First-principles data

PBEsol on HSE06 geometries gives W on Hf's site next to interstitial H in HfZrO4 (space group Pc) (polar orthorhombic phase, Hf and Zr in alternate (001) planes, charge 0, spin 1/2, about C1 symmetry, nucleus: Hf with 7 O at 2.04 to 2.28 Å, 3.82 Å from the atom with the most spin) (remark: hardly checked against measurements for such a metal; the isotropic part lacks core polarization) an isotropic ¹⁷⁷Hf hyperfine coupling a of 8.43 MHz and an axial ¹⁷⁷Hf hyperfine coupling b (A∥ = a + 2b) of 0.58 MHz.